Within GGA-PBE, La2MnCoSiGe (Pmm2) (1 + 1 superlattice) is found to have a magnetic moment per atom of 0.11 μB per atom.

Within WC, CoPdNi (P3m1, trigonal) is found to have a magnetic moment per atom of 0.90 μB per atom.

MnFeCo4Ni2 (P3m1, trigonal) (2/2 superlattice) was studied in GGA-PBEsol, where its magnetic moment per atom equals 1.06 μB per atom.

Within RPBE, FeCoB2 (Pmn21, orthorhombic) is found to have a magnetic moment per atom of 0.28 μB per atom.

FeCoPt (I4mm) was studied in GGA-PBEsol, where its magnetic moment per atom equals 1.56 μB per atom.

HfCrN2 (P-3m1, trigonal) was studied in r2SCAN meta-GGA, where its magnetic moment per atom equals 0.62 μB per atom.

Within r2SCAN meta-GGA, Fe2SbSe (P-6m2, hexagonal) is found to have a magnetic moment per atom of 1.08 μB per atom.

Within AM05, Ca2ScReO6 (Fm-3m, cubic) (remark: doubtful) is found to have a magnetic moment per atom of 0.00 μB per atom.

Bi2FeRuO6 (R3) (1 + 1 superlattice) was studied in r2SCAN meta-GGA, where its magnetic moment per atom equals 0.49 μB per atom.

An isolated sheet of CrPI was studied in rSCAN, where its magnetic moment per atom equals 0.67 μB per atom.

Within r2SCAN meta-GGA, CoNiCu (Imm2) is found to have a magnetic moment per atom of 0.86 μB per atom.

Within GGA-PBE, TaTiCo4Al2 (P4/mmm, tetragonal) (1/1 superlattice) (remark: doubtful) is found to have a magnetic moment per atom of 0.00 μB per atom.

Within RPBE, Cr2RhCo (Fm-3m, cubic) is found to have a magnetic moment per atom of 1.50 μB per atom.

An isolated sheet of manganese disulfide (double layer, interlayer rotation 180°, S–S eclipsed across the interface) was studied in DFT-LDA, where its magnetic moment per atom equals 0.91 μB per atom.

Within DFT-LDA, EuCd2SbAs (P-3m1, trigonal) (2/2 superlattice) is found to have a magnetic moment per atom of 1.39 μB per atom.

Within DFT-LDA, IrNiCu2 (P3m1, trigonal) is found to have a magnetic moment per atom of 0.00 μB per atom.

Within DFT-LDA, Co2PdPtNi2 (P3m1, trigonal) (2/2 superlattice) is found to have a magnetic moment per atom of 0.89 μB per atom.

Within GGA-PBE, CoIrAl2 (P4/mmm, tetragonal) is found to have a magnetic moment per atom of 0.02 μB per atom.

Within GGA-PBE, PrTaTe (P4/nmm, tetragonal) is found to have a magnetic moment per atom of 0.76 μB per atom.

In experiments on BiFeO3 (perovskite), the saturation moment per atom is 0.01 μB (in a saturating field, 5 K, weak ferromagnetism of canted antiferromagnet, epitaxial film, SQUID magnetometry). Within GGA-PBEsol, bismuth ferrite (R3c, rhombohedral) (remark: not the ground state) is found to have a magnetic moment per atom of 0.64 μB per atom.

Within AM05, CoPt2Ni (Pmmm, orthorhombic) is found to have a magnetic moment per atom of 0.80 μB per atom.

Within GGA-PBE, MnCrNi2As2 (Pmm2, orthorhombic) (1/1 superlattice) is found to have a magnetic moment per atom of 0.76 μB per atom.

Within rSCAN, an isolated sheet of vanadium disulfide is found to have a magnetic moment per atom of 0.33 μB per atom.

Within r2SCAN meta-GGA, SrCaScReO6 (F-43m, cubic) (1/1 superlattice) (remark: doubtful) is found to have a magnetic moment per atom of 0.20 μB per atom.